DFT results

- tetragonal NiCoRuSi6 in I4mm, #107: MACE-MPA-0 (machine-learned potential) c44 70.69 GPa, Poisson's ratio (Hill) 0.396, polycrystalline longitudinal sound velocity 6.597 km/s, isotropic aggregate VS 2.734 km/s, Debye characteristic temperature from elastic data 383.8 K
- CsKAgGaCl6 in P42/mmc: PET-OMat-S (machine-learned potential) c44 8.59 GPa, Poisson's ratio (Hill) 0.316, polycrystalline longitudinal sound velocity 3.214 km/s, isotropic aggregate VS 1.668 km/s, Debye characteristic temperature from elastic data 182.7 K
- hexagonal AlNbTiC in P-6m2, #187: PET-MAD-S 1.6 (machine-learned potential) c44 138.9 GPa, Poisson's ratio (Hill) 0.191, polycrystalline longitudinal sound velocity 7.733 km/s, isotropic aggregate VS 4.778 km/s, Debye characteristic temperature from elastic data 649.2 K
- Mg6ZnS7 in R-3m: MACE-MPA-0 (machine-learned potential) c44 41.01 GPa
- rhombohedral FeRuBi2O6 in R3, #146: SevenNet-0 (machine-learned potential) c44 30.63 GPa, Poisson's ratio (Hill) 0.356, polycrystalline longitudinal sound velocity 3.778 km/s, isotropic aggregate VS 1.788 km/s, Debye characteristic temperature from elastic data 253.8 K
- trigonal Sn2K2PSb in P3m1, #156: PET-MAD-S 1.6 (machine-learned potential) c44 18.61 GPa, Poisson's ratio (Hill) 0.240, polycrystalline longitudinal sound velocity 3.591 km/s, isotropic aggregate VS 2.101 km/s, Debye characteristic temperature from elastic data 216.3 K
- tetragonal Ba2AsVO6 in P4/mmm, #123: PET-OMat-S (machine-learned potential) c44 95.98 GPa
- rhombohedral CoPdOSe in R3m, #160: CHGNet 0.3.0 (machine-learned potential) c44 6.76 GPa, Poisson's ratio (Hill) 0.418, polycrystalline longitudinal sound velocity 3.225 km/s, isotropic aggregate VS 1.209 km/s, Debye characteristic temperature from elastic data 166.2 K